Crystal & Space group & measured & Method & Remark & Result \\
\hline
Ac$_2$FeNaS$_6$ & Fm$\bar{3}$m & - & DFT (r2SCAN) & - & calculated density 5.552 g cm⁻³; average nearest-neighbor distance 2.505 Å; lattice parameter a 9.538 Å; mean radius of the first coordination shell around the sulfur site 2.256 Å \\
AlSc$_2$Zn & P4/mmm & - & DFT (r2SCAN) & - & calculated density 4.013 g cm⁻³; average nearest-neighbor distance 2.888 Å; lattice parameter a 3.333 Å; lattice constant c 6.790 Å; average distance from the Sc site to its 12 nearest neighbors 3.043 Å \\
SSc$_6$Sn$_2$ & P$\bar{3}$m1 & - & DFT (r2SCAN) & - & calculated density 4.522 g cm⁻³; average nearest-neighbor distance 2.616 Å; lattice parameter a 6.538 Å; lattice constant c 5.349 Å; average distance from the S site to its 6 nearest neighbors 2.457 Å \\
Pb4H6Cl10Si4 & P-1 & - & HSE06+D3 & - & calculated density 3.231 g cm⁻³; average nearest-neighbor distance 1.926 Å; lattice parameter a 6.984 Å; unit-cell parameter b 9.768 Å; lattice constant c 10.15 Å; mean radius of the first coordination shell around the lead site 1.759 Å \\
Au$_6$MgTa & P4/mmm & - & DFT (PBEsol) & - & calculated density 16.76 g cm⁻³; average nearest-neighbor distance 2.876 Å; lattice parameter a 4.082 Å; lattice constant c 8.248 Å; average distance from the Au site to its 12 nearest neighbors 2.896 Å \\
N$_2$SeSn$_2$ & P6$_3$/mmc & - & DFT (r2SCAN) & - & calculated density 7.198 g cm⁻³; average nearest-neighbor distance 2.312 Å; lattice parameter a 3.617 Å; lattice constant c 14.02 Å; average distance from the Sn site to its 4 nearest neighbors 2.193 Å \\
Pt$_4$Ru$_5$ & I4/mmm & - & DFT (r2SCAN) & - & calculated density 16.54 g cm⁻³; average nearest-neighbor distance 2.682 Å; lattice parameter a 2.709 Å; lattice constant c 35.20 Å; average distance from the Pt site to its 12 nearest neighbors 2.772 Å \\
Cs$_3$NaS$_4$ & Immm & - & hybrid DFT (HSE06) & - & calculated density 3.232 g cm⁻³; average nearest-neighbor distance 2.729 Å; lattice parameter a 5.375 Å; unit-cell parameter b 5.744 Å; lattice constant c 18.30 Å; average distance from the S site to its 2 nearest neighbors 2.464 Å \\
L21-AlNi$_2$Ti & - & density 6.38 g/cm³ (DO3), a = 5.872 Å (Cu2MnAl type) & DFT (PBEsol) & - & calculated density 6.454 g cm⁻³; average nearest-neighbor distance 2.523 Å; lattice parameter a 5.827 Å; average distance from the Ni site to its 8 nearest neighbors 2.523 Å \\
BaMn2NP & Cmcm & - & DFT (PBEsol) & not the ground state & calculated density 6.675 g cm⁻³; average nearest-neighbor distance 2.098 Å; lattice parameter a 4.063 Å; unit-cell parameter b 10.64 Å; average distance from the Ba site to its 4 nearest neighbors 2.693 Å \\
Se$_4$Te$_2$TiW$_2$ & P3m1 & - & r2SCAN+rVV10 & - & calculated density 7.847 g cm⁻³; average nearest-neighbor distance 2.610 Å; lattice parameter a 3.398 Å; lattice constant c 20.88 Å; average distance from the Ti site to its 6 nearest neighbors 2.729 Å \\
Ta4TiSSe9 & R3m & - & r2SCAN+rVV10 & - & calculated density 7.633 g cm⁻³; average nearest-neighbor distance 2.571 Å; lattice parameter a 3.444 Å; lattice constant c 96.24 Å; average distance from the Ti site to its 6 nearest neighbors 2.558 Å \\